First-principles data

* monoclinic ZrO2 (P21/c), Ta on Zr's site next to Y on Zr's site, charge +1, spin 1/2, about C1 symmetry, nucleus: Zr with 7 O at 2.03 to 2.34 Å, 2.17 Å from the atom with the most spin: PBEsol on HSE06 geometries (remark: the isotropic part is numerically unsure by about 3 MHz; the isotropic part lacks core polarization) ⁹¹Zr Fermi contact term A_iso 6.95 MHz